- Ti2V2C3 [C2/m], (001) surface, 4.9 Å film: r²SCAN (remark: doubtful: a missing or small moment may come from starting with too little spin, or none) workfunction 3.74 eV
- tetragonal strontium copper gallium nitride SrCuGaN [No. 129]: PET-OMat-S (machine-learned potential) formation energy per atom -0.44 eV per atom